{"compound": "Pb3S2Se(110) slab", "space_group": "I4/mmm", "system": "film thickness 6.1 Å", "method": "PBE", "electron affinity [eV]": 3.03}
{"compound": "La2YLuO6", "space_group": "P3m1", "method": "MACE-MPA-0 (machine-learned potential)", "energy of formation [eV per atom]": -3.60}
{"compound": "beta-tin silicon", "space_group": "I4_1/amd", "system": "substitutional As (AsSi), on 1 of 32 sublattice sites", "method": "revTPSS", "remark": "doubtful: it includes the strain energy of another functional's geometry", "substitution energy [eV]": 0.29}
{"compound": "CaLaSn", "space_group": "P6_3/mmc", "method": "PBEsol", "remark": "doubtful: it includes the strain energy of another functional's geometry", "energy of mixing from La2Sn and Ca2Sn in the P63/mmc structure [meV/atom]": 19.99}